Formula	Symmetry	System	Functional	Remark	Result
SrPt3Ga2	P6/mmm, hexagonal	-	r2SCAN meta-GGA	-	cell volume per atom 18.4 Å³/atom
EuMgZnAl	F-43m, cubic	at p = 1.5 GPa	LDA+U	without LO-TO splitting	top zone-centre optical mode 249 cm-1